Calculated properties

Compound & Space group & Case & Theory & Remark & ¹⁷⁷Hf Fermi contact hyperfine interaction [MHz] & ¹⁷⁷Hf dipolar HFC A_dip (A∥ = A_iso + 2A_dip) [MHz] \\
\hline
orthorhombic HfO₂ & Pca2₁, #29 & pair made of the O vacancy and a Sc-on-Hf substitution, charge +2, spin 1/2, on the O site with 3 Hf at a mean 2.10 Å, about C1 symmetry, nucleus: Hf with 7 O at 2.03 to 2.24 Å, 2.24 Å from the atom with the most spin & PBEsol on HSE06 geometries & the electron may be partly the host's own; the isotropic part lacks core polarization & -12.4 & -0.34 \\